First-principles data

CsLiMgS$_{2}$ (C2/m), P atom occupying a S lattice site (P$_\text{S}$) (5-fold site), on 1 of 12 sublattice sites by M11 -> calculated gap between filled and empty levels 6.389 eV, net spin moment of the cell 1 μB, largest spin moment on one atom 0.351 μB